Calculations on MgVH$_4$ (magnesium vanadium hydride) in R$\bar{3}$m (NSP calculation) with PBE yield a bulk modulus of 105 GPa.

Calculations on MoBa$_3$B$_2$O$_9$ in Cm with r2SCAN yield a bulk modulus of 64 GPa.

Calculations on BeSiN$_2$ in Pmc2$_1$ with r2SCAN yield a bulk modulus of 243 GPa.

Calculations on NbCsTeO$_6$ in Ima2 with r2SCAN yield a bulk modulus of 121 GPa.

With r2SCAN, we obtain for NaCaScF6 in P-6 a bulk modulus of 94 GPa.

Calculations on SrEuGe$_2$ (strontium europium germanide) in Amm2 with r2SCAN yield a bulk modulus of 45 GPa.

With r2SCAN, we obtain for Li$_2$GeVO$_5$ in P4/nmm a bulk modulus of 104 GPa.

With r²SCAN+rVV10, we obtain for NaHoF$_4$ (sodium holmium fluoride) in P3 a bulk modulus of 93 GPa.

Calculations on intermetallic LaNiIn$_4$ in Cmcm with r2SCAN yield a bulk modulus of 72 GPa.

Calculations on TiW$_4$C$_5$ (titanium tungsten carbide) in R3m with r2SCAN yield a bulk modulus of 373 GPa.

Calculations on intermetallic EuMgPt in Pnma with r2SCAN yield a bulk modulus of 67 GPa.

With r2SCAN, we obtain for cubic TcTi$_{2}$Zn in Fm$\bar{3}$m a bulk modulus of 169 GPa.